Computed values

According to PBEsol, N interstitial migration in rock-salt tantalum(IV) carbide (path: the lowest for long-range travel) (remark: not checked against measurements) has a minimum eigenvalue of ΔPij = Pij(saddle) − ⟨Pij(ground state)⟩, averaged over orientations, P being the elastic dipole tensor (positive for expansion) of -6.6 eV, a ΔP2 (ΔP1 ≤ ΔP2 ≤ ΔP3), principal values of the saddle-point elastic dipole minus the orientation-averaged ground-state dipole, positive = expansive of -0.3 eV and a highest principal value of the activation elastic dipole tensor (saddle point minus orientation-averaged ground state, positive for expansion) of -0.3 eV.
At the r²SCAN level, S interstitial migration in rutile germanium(IV) oxide (path: the lowest for long-range travel along one line, charge +2) (remark: a rival form or path lies close; not checked against measurements) shows a minimum eigenvalue of ΔPij = Pij(saddle) − ⟨Pij(ground state)⟩, averaged over orientations, P being the elastic dipole tensor (positive for expansion) of -19.1 eV, a ΔP2 (ΔP1 ≤ ΔP2 ≤ ΔP3), principal values of the saddle-point elastic dipole minus the orientation-averaged ground-state dipole, positive = expansive of -6.9 eV and a highest principal value of the activation elastic dipole tensor (saddle point minus orientation-averaged ground state, positive for expansion) of 20.6 eV.
According to PBEsol, Ga interstitial migration in rhombohedral lanthanum aluminium oxide (path: the lowest for long-range travel along one line, charge +3) (remark: rough, as the host's stress is far from linear; a rival form or path lies close; not checked against measurements) has a minimum eigenvalue of ΔPij = Pij(saddle) − ⟨Pij(ground state)⟩, averaged over orientations, P being the elastic dipole tensor (positive for expansion) of -5.8 eV, a ΔP2 (ΔP1 ≤ ΔP2 ≤ ΔP3), principal values of the saddle-point elastic dipole minus the orientation-averaged ground-state dipole, positive = expansive of -3.7 eV and a highest principal value of the activation elastic dipole tensor (saddle point minus orientation-averaged ground state, positive for expansion) of 26.2 eV.
According to HSE06, diffusion of the F(O)-V(O) complex in bromellite (beryllium monoxide) (path: the lowest for long-range travel within one plane, charge +1) (remark: a rival form or path lies close; not checked against measurements) has a minimum eigenvalue of ΔPij = Pij(saddle) − ⟨Pij(ground state)⟩, averaged over orientations, P being the elastic dipole tensor (positive for expansion) of 2.7 eV, a ΔP2 (ΔP1 ≤ ΔP2 ≤ ΔP3), principal values of the saddle-point elastic dipole minus the orientation-averaged ground-state dipole, positive = expansive of 3.4 eV and a highest principal value of the activation elastic dipole tensor (saddle point minus orientation-averaged ground state, positive for expansion) of 12.0 eV.